DFT results

| formula | case | theory | remark | bond length O-Si [Å] | bond length O-Si (to the adsorbate) [Å] |
|---|---|---|---|---|---|
| low-cristobalite SiO2 (101) facet terminated by single silanols at 4.9/nm² | surface O atom (bonded to Si, and to Si of the adsorbate; 0.3 Å below the adsorbate-free surface's top heavy atom) beside the adsorbed product of the step O-Si(nPr)(OMe)2* + H → O-Si(OMe)2* + C3H8 (earlier: Si(nPr)(OMe)3 binds at O-H and loses OMe as MeOH), areal coverage of 0.61 per square nanometer | r²SCAN+rVV10 | the product may have lower forms | 1.62 | 1.62 |